| crystal | space group | system | theory | remark | result |
|---|---|---|---|---|---|
| Ca2AuZn4Si3 | P-4m2 | neutral Au interstitial, 30-atom cell, from the pure elements | r2SCAN+SOC | doubtful: it includes the strain energy of another functional's geometry | formation enthalpy 1.22 eV |
| lanthanum platinum palladium boride La2Pt6PdB | R-3m, #166 | Ba(La) center, site fraction 1/8 | rMS-RPBEl | - | electronic density of states near the Fermi level (within about 0.4 eV) 0.517 states/eV per atom |
| Fe4Co8Si3Ge | Pm-3m, #221 | - | DFT (PBEsol) | - | electronic density of states near the Fermi level (within about 0.4 eV) 1.175 states/eV per atom; spin polarization P close to the Fermi level -67.80 %; largest local magnetic moment (spin contribution) 2.678 μ_B; magnetocrystalline anisotropy per atom (positive favours an easy axis over an easy plane) 0.000 meV atom⁻¹; MAE density (easy axis if positive) 0.000 MJ/m³; orbital magnetic moment of the most magnetic element 0.069 μ_B |
| CsAlH2 | Cmcm | - | DFT (r2SCAN) | - | a-axis length 6.090 Å; cell parameter along the b axis 12.90 Å; unit cell dimension c 4.864 Å; crystallographic density Dx 2.814 g/cc; nearest-neighbor distance averaged over all atoms 2.007 Å; average distance d_avg from Al to the 2 nearest atoms 1.671 Å |
| Ta4B3Sn | P63/mmc, #194 | neutral Sn(Ta) center (6-fold site), 48-atom cell, μi = μi(pure element) | DFT (r2SCAN) | - | formation enthalpy 6.28 eV |
| intermetallic PtAg3(100) surface | I4/mmm, #139 | film 8.1 angstroms in thickness | WC | doubtful: it includes the strain energy of another functional's geometry | surface formation energy 1.44 J/m^2 |
| V9Te2Se6 | P1, #1 | - | DFT (r2SCAN) | - | electronic density of states near the Fermi level (within about 0.4 eV) 0.616 states/eV per atom |
| scandium indium sulfide ScInS3 | Cmc21, #36 | sheet, 2-layer stack | DFT-LDA | - | directionally averaged hole effective mass (harmonic mean) 1.069 m0 |
| Au6In5Bi | R32 | - | r2SCAN+SOC | - | volume per atom 22.8 Å3/atom |
| LaPSe | Pnma, #62 | - | r2SCAN+rVV10 | - | enthalpy of formation -1.73 eV per atom |
| intermetallic VIr3 | Pm-3m, #221 | Sb(V) center, site fraction 1/8 | MACE-MPA-0 (machine-learned potential) | - | substitution energy E_sub 2.50 eV |
| tantalum vanadium carbide Ta4V2C3 | P3m1, #156 | neutral v(Ta) center (site 2 of 4), simulation box of 36 atoms | r2SCAN+SOC | - | electronic density of states near the Fermi level (within about 0.4 eV) 0.458 states/eV per atom |